a photodiode's simulation (drift-diffusion, with HSE06's gap and AMSET on r2SCAN's bands) predicts that AlGeO3 (space group P-31m) has a bandwidth (BW) as a photodiode of 19.43 GHz, a bandwidth-efficiency product of 19.42 GHz, a saturation current density J_sat of 2152.8 A/cm² and a photodiode quantum efficiency (QE) at 213 nm of 100 %.
a photodiode's simulation (drift-diffusion, with HSE06's gap and AMSET on r2SCAN's bands) gives NaCl-type BaTe a bandwidth (BW) as a photodiode of 1.66 GHz, a bandwidth-efficiency product of 1.66 GHz, a saturation current density J_sat of 112.5 A/cm² and a photodiode quantum efficiency (QE) at 248 nm of 100 %.
a photodiode's simulation (drift-diffusion, with HSE06's gap and carriers and r2SCAN+rVV10's spectrum) predicts that monoclinic SbSe2 (space group C2/m, monoclinic) has a bandwidth (BW) as a photodiode of 18.46 GHz, a bandwidth-efficiency product of 15.82 GHz and a saturation current density J_sat of 32172.1 A/cm².
a photodiode's simulation (drift-diffusion, with HSE06's gap and AMSET on r2SCAN's bands) gives spinel MgRh2O4 (space group Fd-3m) a bandwidth (BW) as a photodiode of 7.71 GHz, a bandwidth-efficiency product of 7.71 GHz, a saturation current density J_sat of 442.5 A/cm² and a photodiode quantum efficiency (QE) at 355 nm of 100 %.
a photodiode's simulation (drift-diffusion, with HSE06's gap and AMSET on r2SCAN's bands) predicts that rhombohedral DyOF (space group R-3m, rhombohedral) (remark: for evenly absorbed light, since the calculation absorbs none) has a bandwidth (BW) as a photodiode of 1.89 GHz and a saturation current density J_sat of 998.8 A/cm².
a photodiode's simulation (drift-diffusion, with HSE06's gap and AMSET on r2SCAN's bands) predicts that hexagonal InGa3Se4 (space group P63mc, hexagonal) has a bandwidth (BW) as a photodiode of 31.58 GHz, a bandwidth-efficiency product of 22.12 GHz and a saturation current density J_sat of 5611.8 A/cm².
a photodiode's simulation (drift-diffusion, with HSE06's gap and carriers and r2SCAN+rVV10's spectrum) gives monoclinic BiSe2 (space group C2/m, monoclinic) a bandwidth (BW) as a photodiode of 7.13 GHz, a bandwidth-efficiency product of 7.13 GHz, a saturation current density J_sat of 1619.8 A/cm² and a photodiode quantum efficiency (QE) at 850 nm of 100 %.
a photodiode's simulation (drift-diffusion, with HSE06's gap and AMSET on r2SCAN's bands) predicts that orthorhombic TlBi3O4Br2 (space group Amm2, orthorhombic) has a bandwidth (BW) as a photodiode of 2.19 GHz, a bandwidth-efficiency product of 1.51 GHz and a saturation current density J_sat of 2006.7 A/cm².
a photodiode's simulation (drift-diffusion, with HSE06's gap and AMSET on r2SCAN's bands) gives orthorhombic ZnAlON (space group Pmc21, orthorhombic) (remark: for evenly absorbed light, since the calculation absorbs none) a bandwidth (BW) as a photodiode of 2.91 GHz and a saturation current density J_sat of 424.6 A/cm².
a photodiode's simulation (drift-diffusion, with HSE06's gap and AMSET on r2SCAN's bands) gives monoclinic Na2ZnO2 (space group P21/c, monoclinic) a bandwidth (BW) as a photodiode of 5.04 GHz, a bandwidth-efficiency product of 5.04 GHz, a saturation current density J_sat of 282.4 A/cm² and a photodiode quantum efficiency (QE) at 193 nm of 100 %.
a photodiode's simulation (drift-diffusion, with HSE06's gap and AMSET on r2SCAN's bands) predicts that tetragonal CaCu2O4 (space group I41/a, tetragonal) (wavelength: 670, thickness: 2500, diameter: 30, bias: 5, gap: HSE06, bands: semilocal) (remark: for evenly absorbed light, since the calculation absorbs none) has a bandwidth (BW) as a photodiode of 0.34 GHz and a saturation current density J_sat of 74.1 A/cm².
a photodiode's simulation (drift-diffusion, with HSE06's gap and AMSET on r2SCAN's bands) gives PbFCl-type SmOCl a bandwidth (BW) as a photodiode of 0.39 GHz, a bandwidth-efficiency product of 0.00 GHz, a saturation current density J_sat of 146.0 A/cm² and a photodiode quantum efficiency (QE) at 193 nm of 1 %.
a photodiode's simulation (drift-diffusion, with HSE06's gap and carriers and r2SCAN's spectrum) predicts that tetragonal CuHg2AlS4 (space group I-4, tetragonal) (remark: for evenly absorbed light, since the calculation absorbs none) has a bandwidth (BW) as a photodiode of 4.26 GHz and a saturation current density J_sat of 1632.1 A/cm².
a photodiode's simulation (drift-diffusion, with HSE06's gap and AMSET on r2SCAN's bands) predicts that YInO3 (space group I212121) (wavelength: 213, thickness: 1000, diameter: 30, bias: 2, gap: HSE06, bands: semilocal) has a bandwidth (BW) as a photodiode of 21.93 GHz, a photodiode quantum efficiency (QE) at 213 nm of 100 %, a bandwidth-efficiency product of 21.93 GHz and a saturation current density J_sat of 2730.7 A/cm².
a photodiode's simulation (drift-diffusion, with HSE06's gap and carriers and r2SCAN's spectrum) gives rhombohedral CaZrN2 (space group R-3m, rhombohedral) (remark: for evenly absorbed light, since the calculation absorbs none) a bandwidth (BW) as a photodiode of 41.52 GHz and a saturation current density J_sat of 51497.8 A/cm².
a photodiode's simulation (drift-diffusion, with HSE06's gap and AMSET on r2SCAN's bands) predicts that trigonal ZrSnSe4 (space group P-3m1, trigonal) (wavelength: 780, thickness: 2000, diameter: 20, bias: 3, gap: HSE06, bands: semilocal) (remark: for evenly absorbed light, since the calculation absorbs none) has a bandwidth (BW) as a photodiode of 2.47 GHz and a saturation current density J_sat of 874.5 A/cm².
a photodiode's simulation (drift-diffusion, with HSE06's gap and carriers and r2SCAN+rVV10's spectrum) gives Ra3Sr3Sb2N2 (space group P63/mmc) (remark: for evenly absorbed light, since the calculation absorbs none) a bandwidth (BW) as a photodiode of 2.86 GHz and a saturation current density J_sat of 1343.8 A/cm².
a photodiode's simulation (drift-diffusion, with HSE06's gap and AMSET on r2SCAN's bands) predicts that HgIn2O4 (space group Fd-3m) has a bandwidth (BW) as a photodiode of 9.09 GHz, a bandwidth-efficiency product of 9.09 GHz, a saturation current density J_sat of 533.9 A/cm² and a photodiode quantum efficiency (QE) at 355 nm of 100 %.
a photodiode's simulation (drift-diffusion, with HSE06's gap and carriers and r2SCAN+rVV10's spectrum) predicts that rhombohedral MgSb2Te4 (space group R-3m, rhombohedral) has a bandwidth (BW) as a photodiode of 7.71 GHz, a bandwidth-efficiency product of 7.71 GHz, a saturation current density J_sat of 2369.7 A/cm² and a photodiode quantum efficiency (QE) at 850 nm of 100 %.
a photodiode's simulation (drift-diffusion, with G0W0's gap and AMSET on r2SCAN's bands) gives monoclinic SrBiO3 (space group P21/c, monoclinic) (wavelength: 580, thickness: 500, diameter: 5, bias: 0, gap: G0W0, bands: semilocal) a bandwidth (BW) as a photodiode of 10.33 GHz, a photodiode quantum efficiency (QE) at 580 nm of 100 %, a bandwidth-efficiency product of 10.33 GHz and a saturation current density J_sat of 1759.4 A/cm².
a photodiode's simulation (drift-diffusion, with HSE06's gap and carriers and r2SCAN+rVV10's spectrum) predicts that rhombohedral BiInSe3 (space group R3m, rhombohedral) has a bandwidth (BW) as a photodiode of 3.99 GHz, a bandwidth-efficiency product of 3.98 GHz, a saturation current density J_sat of 869.3 A/cm² and a photodiode quantum efficiency (QE) at 850 nm of 100 %.
a photodiode's simulation (drift-diffusion, with HSE06's gap and AMSET on r2SCAN's bands) gives cubic BaSnO3 (space group Pm-3m) a bandwidth (BW) as a photodiode of 15.63 GHz, a bandwidth-efficiency product of 15.63 GHz, a saturation current density J_sat of 2686.2 A/cm² and a photodiode quantum efficiency (QE) at 266 nm of 100 %.
a photodiode's simulation (drift-diffusion, with HSE06's gap and AMSET on r2SCAN's bands) predicts that melilite-type Ba2ZnGe2OS6 (wavelength: 400, thickness: 2000, diameter: 80, bias: 5, gap: HSE06, bands: semilocal) (remark: for evenly absorbed light, since the calculation absorbs none) has a bandwidth (BW) as a photodiode of 0.28 GHz and a saturation current density J_sat of 51.1 A/cm².
a photodiode's simulation (drift-diffusion, with HSE06's gap and carriers and r2SCAN's spectrum) predicts that tetragonal Ba4Hf3O10 (space group I4/mmm, tetragonal) (wavelength: 355, thickness: 2000, diameter: 50, bias: 3, gap: HSE06, bands: hse06) (remark: for evenly absorbed light, since the calculation absorbs none) has a bandwidth (BW) as a photodiode of 0.68 GHz and a saturation current density J_sat of 450.0 A/cm².